Relaxed structures from a DFT study of the reaction C10H23OSi* + H* → C10H24OSi at a full inhibitor layer of (dimethylamino)dimethyl(octyl)silane (bound by SiMe2(nOct)(NMe2) + H* → SiC10H23* + C2H7N; 2.8 per nm²) on amorphous SiO2 with 4.1 OH per nm²

They can include metastable forms and reference structures, such as a clean host or a free molecule. Learned potentials proposed many of the starting structures, and made any amorphous part.

A slab (C30H76O59Si32), relaxed in r2SCAN+rVV10 with the first 34 atoms held:
197
Lattice="12.0481 0 0 -0.1842 12.0409 0 0 0 37.5" pbc="T T F"
H 6.495 8.504 6
H 1.397 2.37 6.221
H 5.891 4.253 6.189
H 11.44 11.547 6.235
O 0.269 11.591 6.618
O 0.771 2.226 6.933
O 8.161 3.645 7.092
H 10.633 4.226 7.212
Si 6.606 3.958 7.436
Si 6.571 8.685 7.449
Si 0.771 0.764 7.654
O 7.192 10.182 7.743
H 2.94 4.14 7.884
Si 9.444 3.98 8.027
O 5.941 2.668 8.148
O 7.549 7.546 8.092
O 5.076 8.57 8.086
O 2.237 0.405 8.21
O 6.488 5.182 8.481
O 9.145 0.083 8.704
O 11.695 0.874 8.784
O 9.067 5.368 8.81
O 3.884 10.753 8.875
O 9.703 2.679 8.951
Si 7.654 6.183 8.968
Si 7.948 10.878 9.001
Si 3.326 0.06 9.347
Si 10.2 1.178 9.301
Si 4.285 9.267 9.312
O 8.806 9.659 9.647
O 2.968 8.441 9.835
O 6.863 11.426 10.101
O 5.329 9.28 10.562
O 2.308 11.819 10.685
Si 3.018 4.291 9.333
O 3.021 5.889 9.458
O 4.472 1.164 9.661
Si 5.371 2.513 9.672
O 4.388 3.745 9.989
O 1.815 3.595 10.17
O 7.253 6.345 10.538
Si 2.864 7.018 10.568
O 6.527 2.623 10.821
O 10.324 1.07 10.903
Si 9.202 9.448 11.202
O 1.429 6.79 11.284
O 11.718 3.245 11.527
O 8.966 7.904 11.536
O 10.7 9.906 11.52
O 4.145 7.029 11.576
Si 1.28 3.294 11.673
Si 7.112 11.461 11.715
O 9.046 3.154 11.78
Si 10.451 2.33 11.926
Si 7.646 7.062 11.92
Si 4.967 8.402 11.912
Si 7.604 2.436 12.026
Si 1.975 0.264 12.132
O 7.909 0.853 12.092
O 8.191 10.334 12.09
O 1.93 1.899 12.226
O 0.301 11.759 12.316
O 6.41 7.972 12.498
O 1.64 4.561 12.66
Si 1.16 6.117 12.736
O 5.866 11.241 12.73
Si 11.418 10.548 12.815
O 3.977 9.233 12.882
O 8.041 6.115 13.18
O 11.666 6.213 13.245
O 2.695 11.576 13.273
O 10.749 1.8 13.412
O 0.294 9.336 13.391
O 7.159 2.839 13.539
O 1.955 7.127 13.747
O 10.37 11.217 13.859
Si 3.354 10.264 13.966
O 9.745 7.98 14.108
Si 1.188 8.422 14.391
Si 5.947 11.308 14.382
Si 10.303 0.673 14.485
Si 8.64 6.807 14.53
Si 10.961 6.945 14.523
H 4.786 6.225 14.742
O 8.763 1.016 14.824
O 6.207 0.796 14.857
Si 7.4 1.891 14.859
O 2.324 9.431 14.934
H 7.272 9.529 14.861
O 4.534 10.748 14.935
O 7.184 10.479 14.996
O 9.869 5.912 15.223
H 5.681 4.819 15.336
O 7.477 7.394 15.442
O 0.077 7.712 15.38
C 5.172 5.736 15.642
O 11.184 0.806 15.818
O 7.316 2.761 16.207
H 4.311 5.454 16.252
H 10.801 9.62 16.274
H 4.729 8.807 16.392
H 1.496 11.419 16.368
Si 6.311 6.895 16.543
H 9.314 10.462 16.69
C 10.351 10.297 17
C 5.426 8.409 17.13
H 4.531 2.595 17.249
Si 11.263 11.913 17.165
C 1.059 11.708 17.33
H 6.128 9.207 17.386
H 7.542 12.004 17.361
H 7.822 5.255 17.497
H 5.783 12.033 17.468
H 1.656 0.66 17.557
H 8.876 7.618 17.648
Si 6.888 2.287 17.756
H 3.559 10.631 17.836
C 6.882 0.422 17.882
C 7.317 6.135 17.913
H 5.19 4.04 17.984
H 4.853 8.165 18.028
H 10.329 9.787 17.967
C 5.174 2.947 18.066
H 1.25 9.695 18.095
C 1.489 10.717 18.415
H 9.073 3.189 18.531
C 8.366 7.106 18.473
H 2.576 2.796 18.647
H 9.7 0.772 18.664
C 10.79 0.767 18.656
H 11.134 1.802 18.695
H 6.671 5.767 18.719
C 2.973 10.819 18.744
H 9.889 5.624 18.766
H 6.942 0.127 18.933
H 10.984 7.847 18.912
C 8.108 2.976 18.992
H 7.868 7.896 19.049
H 3.189 11.854 19.033
C 9.427 6.437 19.339
H 0.915 10.884 19.336
C 4.562 2.536 19.408
H 5.494 10.234 19.354
H 4.573 1.444 19.498
H 7.75 3.897 19.45
H 3.322 8.843 19.525
H 11.121 0.271 19.573
C 3.131 3.036 19.563
H 3.138 4.133 19.626
H 8.278 2.254 19.793
C 10.511 7.402 19.796
H 0.507 3.089 19.902
C 3.437 9.884 19.853
H -0.032 5.903 20.081
H 5.175 2.91 20.238
H 8.958 5.964 20.212
H 1.011 8.211 20.152
C 4.884 10.138 20.258
H 10.057 8.233 20.353
H 2.28 1.373 20.625
C 11.585 6.739 20.646
H 5.468 8.099 20.597
H 7.515 9.587 20.661
H 2.784 9.994 20.728
C 2.373 2.46 20.752
H 4.95 11.107 20.769
C 0.989 3.079 20.889
H 10.353 3.141 20.911
C 0.654 7.695 21.05
H 2.252 6.258 21.065
C 5.49 9.055 21.139
H 1.094 4.131 21.177
H 11.121 6.298 21.535
H 12.007 1.324 21.574
C 6.923 9.362 21.556
H 2.944 2.613 21.676
C 1.838 7.021 21.737
H 7.616 7.317 21.721
H 0.247 8.476 21.707
C 0.064 2.375 21.871
C 10.732 3.02 21.932
H 2.634 7.758 21.881
H 4.873 8.908 22.034
H 6.931 10.276 22.16
H 9.594 1.224 22.345
H 10.827 4.034 22.338
C 7.573 8.224 22.329
H 8.593 8.47 22.631
C 9.729 2.228 22.757
H 8.751 2.713 22.777
H 0.515 2.366 22.872
H 0.757 5.591 22.978
C 1.497 6.387 23.08
H 7.004 7.988 23.232
H 2.383 5.954 23.55
H 10.068 2.116 23.79
H 1.087 7.131 23.768

A molecule (C10H24OSi), relaxed in r2SCAN+rVV10:
36
C10H24OSi
H -2.201 -0.996 -5.494
O -2.571 -0.731 -4.651
Si -1.539 -0.674 -3.352
C 0.02 0.226 -3.856
H 0.731 0.315 -3.032
H -0.211 1.235 -4.206
H 0.531 -0.298 -4.669
C -1.111 -2.404 -2.789
H -0.609 -2.963 -3.583
H -0.443 -2.396 -1.924
H -2.01 -2.959 -2.511
C 3.082 0.67 4.917
C 2.758 0.883 3.445
C 1.343 0.451 3.083
C 1.006 0.654 1.612
C -0.408 0.219 1.25
C -0.742 0.414 -0.223
C -2.152 -0.039 -0.584
C -2.534 0.222 -2.045
H 2.399 1.236 5.554
H 4.099 0.985 5.157
H 2.988 -0.384 5.189
H 2.888 1.94 3.187
H 3.472 0.329 2.826
H 1.211 -0.607 3.343
H 0.626 1.006 3.7
H 1.138 1.711 1.352
H 1.724 0.098 0.996
H -1.128 0.776 1.862
H -0.541 -0.838 1.513
H -0.62 1.471 -0.489
H -0.01 -0.135 -0.827
H -2.862 0.469 0.078
H -2.248 -1.108 -0.363
H -3.575 -0.076 -2.213
H -2.5 1.298 -2.252

A slab (C40H100O60Si33), relaxed in r2SCAN+rVV10 with the first 34 atoms held:
233
Lattice="12.0481 0 0 -0.1842 12.0409 0 0 0 37.5" pbc="T T F"
H 6.495 8.504 6
H 1.397 2.37 6.221
H 5.891 4.253 6.189
H 11.44 11.547 6.236
O 0.269 11.591 6.618
O 0.771 2.226 6.933
O 8.161 3.645 7.092
H 10.633 4.226 7.212
Si 6.606 3.958 7.436
Si 6.571 8.685 7.449
Si 0.771 0.764 7.654
O 7.192 10.182 7.743
H 2.94 4.14 7.884
Si 9.444 3.98 8.027
O 5.941 2.668 8.148
O 7.549 7.546 8.092
O 5.076 8.57 8.086
O 2.237 0.405 8.21
O 6.488 5.182 8.481
O 9.145 0.083 8.704
O 11.695 0.874 8.784
O 9.067 5.368 8.81
O 3.884 10.753 8.875
O 9.703 2.679 8.951
Si 7.654 6.183 8.968
Si 7.948 10.878 9.001
Si 3.326 0.06 9.347
Si 10.2 1.178 9.301
Si 4.285 9.267 9.312
O 8.806 9.659 9.647
O 2.968 8.441 9.835
O 6.863 11.426 10.101
O 5.329 9.28 10.562
O 2.308 11.819 10.685
Si 3.024 4.296 9.33
O 3.048 5.894 9.439
O 4.473 1.162 9.659
Si 5.37 2.511 9.671
O 4.389 3.742 9.991
O 1.816 3.617 10.174
O 7.285 6.363 10.544
Si 2.872 7.014 10.557
O 6.526 2.616 10.82
O 10.312 1.067 10.905
O 1.423 6.78 11.239
Si 9.193 9.45 11.206
O 11.71 3.237 11.501
O 10.685 9.939 11.507
O 4.144 7.025 11.573
O 8.975 7.918 11.6
Si 1.27 3.304 11.669
Si 7.099 11.473 11.703
O 9.038 3.158 11.775
Si 10.443 2.334 11.919
Si 4.967 8.399 11.914
Si 7.598 2.44 12.029
Si 7.65 7.057 11.952
Si 1.98 0.274 12.134
O 7.905 0.854 12.106
O 8.178 10.343 12.099
O 1.934 1.912 12.22
O 0.295 11.79 12.323
O 6.407 7.969 12.501
O 1.584 4.577 12.662
Si 1.117 6.14 12.696
O 5.83 11.246 12.676
Si 11.4 10.583 12.803
O 3.965 9.233 12.868
O 8 6.075 13.196
O 11.612 6.296 13.158
O 2.693 11.578 13.275
O 10.742 1.827 13.413
O 0.249 9.366 13.393
O 7.155 2.844 13.541
O 1.917 7.142 13.708
O 10.32 11.245 13.828
Si 3.346 10.255 13.963
O 9.608 7.896 14.265
H 7.909 10.175 14.291
Si 5.94 11.272 14.324
Si 1.151 8.429 14.368
Si 10.301 0.701 14.488
Si 10.921 6.923 14.502
Si 8.595 6.61 14.62
O 6.199 0.761 14.801
O 8.763 1.047 14.848
Si 7.365 1.88 14.851
O 2.3 9.424 14.909
O 7.147 10.346 14.857
O 4.543 10.726 14.923
O 9.937 5.738 15.134
O 0.039 7.706 15.338
O 7.485 6.851 15.703
O 11.217 0.787 15.798
H 1.269 4.753 15.92
H 4.519 5.915 15.89
H 10.637 9.73 16.085
O 7.172 2.696 16.223
H 5.044 8.772 16.312
H 0.138 3.469 16.379
H 5.615 4.643 16.431
H 4.345 1.438 16.713
C 5.169 5.597 16.711
H 1.797 0.241 16.786
C 0.917 4.139 16.756
H 9.233 10.434 16.881
H 1.244 10.576 16.852
H 10.492 5.725 16.993
Si 6.472 6.884 17.028
C 10.314 10.294 16.961
H 1.759 3.513 17.068
H 8.086 0.112 17.175
C 5.703 8.56 17.154
H 6.46 9.344 17.188
Si 11.253 11.886 17.161
C 1.035 11.534 17.342
H 6.259 11.587 17.444
H 4.283 3.021 17.505
C 4.697 2.013 17.573
Si 6.56 2.02 17.638
H 4.538 5.443 17.592
O 11.048 6.1 17.687
C 7.192 0.266 17.78
H 10.496 9.663 17.834
H 2.246 6.722 17.92
H 9.146 7.869 18.1
H 5.106 8.623 18.068
H 3.575 11.24 18.143
Si 0.303 5.202 18.164
H 9.84 1.281 18.392
H 8.098 5.633 18.382
H 4.291 1.542 18.474
C 7.51 6.544 18.543
C 10.789 0.792 18.626
H 2.841 9.762 18.724
H 7.451 0.019 18.812
C 1.618 6.4 18.76
C 1.536 11.475 18.792
C 8.46 7.678 18.931
C 2.918 10.839 18.925
H 11.492 1.558 18.951
H 8.236 3.221 18.977
H 6.695 4.05 18.97
C 7.155 3.061 19.062
H 1.112 7.305 19.121
H 7.902 8.609 19.095
H 1.75 0.45 19.203
H 10.91 3.586 19.353
H 6.835 6.318 19.381
H 0.829 10.922 19.424
H 10.616 0.12 19.473
H 11.051 8.369 19.52
H 5.537 10.799 19.509
C 11.811 4.149 19.607
H 2.964 4.889 19.552
H 4.297 6.963 19.653
H 0.524 3.441 19.944
C 2.481 5.819 19.885
H 9.721 6.358 20.054
C 9.287 7.358 20.173
H 4.921 9.395 20.344
C 3.563 11.071 20.288
C 6.801 2.475 20.433
C 3.547 6.76 20.429
C 10.411 8.356 20.411
C 4.968 10.489 20.391
H 3.796 0.112 20.474
H 5.723 2.279 20.476
H 11.559 4.79 20.455
H 9.995 9.369 20.509
H 7.29 1.501 20.562
H 1.832 5.525 20.719
H 3.086 7.728 20.665
H 7.652 10.785 20.679
H 0.979 8.982 20.846
H 9.164 3.929 20.954
H 8.63 7.311 21.053
H 2.923 10.661 21.079
H 6.762 4.372 21.451
H 4.652 5.221 21.453
H 11.657 7.015 21.54
H 6.119 7.213 21.526
C 7.184 3.372 21.61
C 11.271 8.041 21.628
H 7.226 9.362 21.601
C 7.19 10.457 21.618
C 5.735 10.913 21.638
C 4.222 6.206 21.676
H 5.702 12.006 21.726
C 8.685 3.496 21.837
C 0.402 8.997 21.779
H 0.028 10.024 21.886
H 9.116 2.493 21.957
C 5.298 7.116 22.25
H 3.456 6.029 22.443
H 4.886 8.125 22.375
H 6.719 2.983 22.524
H 11.06 4.77 22.493
H 10.647 8.055 22.529
H 5.24 10.524 22.537
H 8.212 0.037 22.788
H 9.036 10.628 22.757
C 8.004 10.985 22.791
H 8.663 5.368 22.895
H 1.671 7.634 22.851
C 1.331 8.672 22.946
H 2.232 9.291 22.871
C 9.029 4.345 23.055
C 10.518 4.388 23.366
H 7.771 7.596 23.417
H 10.887 3.367 23.525
H 6.242 5.618 23.481
C 5.853 6.637 23.585
H 7.575 10.668 23.744
H 8.487 3.962 23.929
H 0.856 5.682 23.989
C 6.946 7.543 24.138
H 6.555 8.563 24.221
H 5.033 6.575 24.312
C 0.693 8.884 24.313
H 10.488 6.263 24.408
H 0.357 9.918 24.425
H 11.877 8.235 24.46
C 10.864 5.247 24.574
C 0.312 5.286 24.851
H 0.698 4.283 25.049
H 1.4 8.674 25.118
H 7.881 6.069 25.421
H 10.333 4.868 25.455
C 7.472 7.079 25.489
H 0.553 5.913 25.711
H 8.263 7.733 25.861
H 6.673 7.063 26.234
